Simulation summary

MACE-MPA-0 (machine-learned potential) run on AlCrNi6 (space group P4/mmm) finished: Hill-averaged shear modulus G_H = 98.41 GPa, Young's modulus (Voigt–Reuss–Hill average) = 250.5 GPa, elastic constant C11 = 273.5 GPa, elastic constant C12 = 138.3 GPa, elastic constant C13 = 142.7 GPa, elastic constant C33 = 259.2 GPa
MACE-MPA-0 (machine-learned potential) run on Pd3PtY4 (space group P4/mmm) finished: Hill-averaged shear modulus G_H = 29.97 GPa, Young's modulus (Voigt–Reuss–Hill average) = 80.45 GPa, elastic constant C11 = 124.9 GPa, elastic constant C12 = 65.58 GPa, elastic constant C13 = 64.40 GPa, elastic constant C33 = 126.1 GPa
SevenNet-0 (machine-learned potential) run on CaLi (space group Pm-3m) finished: Hill-averaged shear modulus G_H = 7.30 GPa, Young's modulus (Voigt–Reuss–Hill average) = 18.56 GPa, elastic constant C11 = 21.22 GPa, elastic constant C12 = 9.66 GPa, elastic constant C44 = 8.53 GPa, Poisson's ratio (Voigt–Reuss–Hill average) = 0.271
rVV10 run on BiSb3P4O4 (space group P1) finished: Hill-averaged shear modulus G_H = 10.63 GPa, Young's modulus (Voigt–Reuss–Hill average) = 27.09 GPa, Poisson's ratio (Voigt–Reuss–Hill average) = 0.274, polycrystalline longitudinal sound velocity = 2.704 km s⁻¹, speed of sound (shear waves, polycrystal) = 1.508 km s⁻¹